CrMoO4 [C2/c] was studied in r2SCAN+U, where its formation enthalpy equals -1.95 eV atom⁻¹.
Within r2SCAN+rVV10, Na2GeAs2 [Ibam, no. 72] is found to have a formation enthalpy of -0.39 eV atom⁻¹.
Within r2SCAN+U, Cr2(PO4)Br [P2_1/c, no. 14] is found to have a formation enthalpy of -2.06 eV atom⁻¹.
Within r2SCAN+rVV10, Tl3Pr2AcS6 [C2/m, no. 12] is found to have a formation enthalpy of -1.68 eV atom⁻¹.
Hf3In [Pm-3m, no. 221] was studied in r²SCAN, where its formation enthalpy equals -0.18 eV atom⁻¹.
Within r2SCAN+rVV10, Rb2TeSe2 [Cmc2_1, no. 36] is found to have a formation enthalpy of -0.99 eV atom⁻¹.
Zr2Fe3Co [P6_3/mmc, no. 194] was studied in r²SCAN, where its formation enthalpy equals -0.21 eV atom⁻¹.
Within r²SCAN, La5MgS8 [I-4, no. 82] is found to have a formation enthalpy of -2.32 eV atom⁻¹.